DFT results

* trigonal GaB2NP2 [P3m1, trigonal]: PBEsol bulk modulus 167 GPa